[HSE06+D3(BJ)] WMo₂S₂Se₄ (Cm), -1.2% uniaxial strain along [010]: computed smallest direct gap = 1.910 eV
[LDA] hafnon (hafnium(IV) silicate), at 20 GPa: computed smallest direct gap = 6.149 eV
[HSE06] CdInPS (R3m): computed smallest direct gap = 1.375 eV
[HLE17] gurimite (barium orthovanadate), +0.75% uniaxial strain along [1-100]: computed smallest direct gap = 3.910 eV [experiment: unstrained Ba3V2O8 (rhombohedral, R-3m): optical gap 4.0 eV (fundamental absorption boundary, optical absorption)]
[BLYP] KAgF₂ (P6₃/mmc), -1.5% biaxial strain in the (11-20) plane: computed smallest direct gap = 2.111 eV
[HSE06] In₂Al₂P₃Sb (R3m): computed smallest direct gap = 1.177 eV
[RS-DDH] PoGa₂S₄ (I4/m): computed smallest direct gap = 2.983 eV
[DD-RSH-CAM] NaO₂Cl (C2/c), +1% uniaxial strain along [001], other dimensions held: computed smallest direct gap = 7.319 eV